Calculated properties

| crystal | system | functional | remark | barrier height measured from the adsorbed state [eV] | ETS relative to the separated reactants [eV] | overall barrier (largest rise from any state to a later one) [eV] |
|---|---|---|---|---|---|---|
| amorphous SiO2 with a free OH coverage of 1.4 per nm² | ligand transfer O* + GeF4 → O-GeF3* + F*, which hands F to a top Si atom (originally bonded to 4 O), 1.45 nm² slab cell | r2SCAN+rVV10 | not checked against measurements; a higher saddle may lie on the way; one patch of a glass that a learned potential made; the saddle covers only a later part of the step; the site is in a strained three-membered ring; the surface is metastable, as it has a lower form | 0.50 | -0.18 | 0.50 |